Simulation summary

ωB97M-V/SMD//B3LYP-D4 run on aqueous-phase scission of the germanium–tin bond in GeF₃-SnH₃ (a molecular model for GeSn) by the F⁻ ion, 1 M etchant, 3 more waters treated explicitly, associative channel, distinct from the lowest-lying path found (remark: this method missed its lab check; rough, as a constrained structure stands in for a saddle) finished: Gibbs energy barrier at 25 °C (largest rise from the reactants or any minimum reached first) = 121.0 kJ/mol